Calculated properties

When HfZr2TiSe8 (P2/m) is calculated with r2SCAN+D3(BJ), the volume is 24.5 Å³/atom.
When In substituting for Si in beta-tin Si (I41/amd) (1 in 48) is calculated with r2SCAN meta-GGA, the substitution energy is 0.52 eV.
When neutral interstitial S (S_i) in SnSSe (P63mc) (+1.6% biaxial epitaxial strain on (0001) (ordered-phase indexing), 24-atom simulation cell, elemental phases as reference) is calculated with MACE-MPA-0+D3(BJ) (machine-learned potential), the formation energy is 0.85 eV.
We ran DFT-LDA on K6SO5 (P31m) and found that its hole mass (harmonic mean over directions) is 2.253 m_e.
We ran HSE06 hybrid DFT on a 2D form of 3R-MoSSe (2 monolayers) and found that its calculated smallest direct gap is 1.706 eV.
We ran PBE+D3 on the (001) facet of high-temperature clinoenstatite (MgSiO3) (C2/c) (d_slab = 4.9 Å) (remark: doubtful: it includes the strain energy of another functional's geometry) and found that its surface energy is 1.28 J/m2.
We ran DFT-LDA on the (010) facet of La2YScO6 (Cm) (d_slab = 3.7 Å) and found that its calculated smallest direct gap is 3.289 eV.
We ran PET-OMat-S (machine-learned potential) on LuReNiAl (F-43m) and found that its formation energy is -0.05 eV/atom.
We ran PBE+D3(BJ) on a neutral H interstitial in 1T-HfS2 (P-3m1) (under +3% of biaxial strain in the (0001) plane, 27-atom cell) (remark: doubtful) and found that its net spin moment of the cell is 0.966 μB.
When the (010) facet of GeSiO4 (Cmmm) (d_slab = 15.3 Å) is calculated with MS2 (remark: doubtful: it includes the strain energy of another functional's geometry), the surface energy is 1.21 J/m2.
When a neutral missing Ba atom (VBa) in BaPd2As2 (P2/m) (30-atom supercell, elemental reference states) is calculated with PET-MAD-S 1.6 (machine-learned potential), the formation energy is 4.17 eV.
We ran DFT (PBE) on a neutral O interstitial (O_i) in tetragonal WSi2 (Si-rich limit, 27-atom supercell) and found that its formation energy is 2.02 eV.